Simulation summary

r²SCAN gives P_Al at the NiAl(110)//Ru(0001) CSL interface (0.93 nm² of interface per solute atom, supercell with 8:15 surface cells, rotation angle 30°, in-plane strains in Ru of -0.2% and -2.2%) (remark: this method missed its lab check; an idealized interface, with no sites tried inside the Ru; the conductor would break within itself first) a solute-induced change in the work of separation per solute atom in the Rice-Wang model, solute on the Ru side after fracture (negative = embrittling) of -0.02 eV and a change in work of separation per area for cleavage that leaves the solute on ruthenium of 0.00 J m-2.
PBEsol predicts that Ag substituting for Ni at the Σ5 (310)[001] symmetric tilt grain boundary in CsCl-type NiAl (one solute atom per 0.78 nm²) (remark: not checked against measurements) has a Rice-Wang change in work of separation per solute atom, solute left in its as-cleaved position (negative if embrittling) of -0.31 eV.